DFT results

| compound | case | functional | remark | a-axis lattice parameter [angstrom] | unit-cell dimension along the c axis [angstrom] |
|---|---|---|---|---|---|
| GaN with dual cation substitution by Ca (16.7%) and Ge (16.7%) in the layered-hexagonal (h-BN-type) phase, layers held planar | stress-free, one quasi-random Ga32Ca8Ge8N48 cell | LDA | not checked against measurements | 3.402 | 4.569 |